cubic gallium(III) arsenide, (N_{As}–O_{As}) defect complex, charge +1, Cs symmetry, local vibrational mode: the 6th highest of 6 / r2SCAN meta-GGA (remark: may lie within the host's longitudinal optical band) / fraction of the mode's kinetic energy localized on the defect's O atom: 0.46 / fraction of the mode's kinetic energy on a Ga atom 2.02 Å from the defect's O atom (larger fraction of 2 such atoms): 0.09 / fraction of the mode's kinetic energy on a Ga atom 2.02 Å from the defect's O atom (smaller fraction of 2 such atoms): 0.09 / fractional contribution to the mode kinetic energy from a Ga neighbour 2.01 Å away from the O of the defect: 0.07 / displacement angle θ relative to ⟨111⟩ (defect O): 0 °
Ge on Si's site near the interface of SiO2 on Si0.75Ge0.25(001) strained to Si, at a depth of 3.3 Å in amorphous SiO2 from interface 2, 4-fold coordinated by O / HISS (remark: one site in one model; shallow levels aren't counted) / stable charge from the valence band maximum to the conduction band minimum of Si0.75Ge0.25: 0.00 e
nickel (Ni) [Fm-3m, cubic], freestanding 0.52-nm-thick (100)-oriented thin film, conduction along [011] at 300 K, 3 atomic planes thick / RPBE on rescaled PBEsol geometries (remark: not checked against measurements) / width-normalised Sharvin conductance GSh/W: 11.5 G₀/nm / ballistic Landauer conductance per cross-sectional area G/A: 1.67 ×10¹⁵ S/m² / conductance per unit cross section relative to bulk in the ballistic limit: 0.955 / σ/σ_bulk (same constant τ): 0.963 / majority-spin fraction of the ballistic conductance: 33 %
the second intermediate in the aqueous cleavage of the Si-O bond of SiF3-OSiH3 (a cluster model of SiO2) by F⁻, 2 further explicit waters, etchant at 1 mol/L, associative path; at this point: adduct / B3LYP-D4/C-PCM / Si(central)–O(leaving) bond length: 1.739 angstrom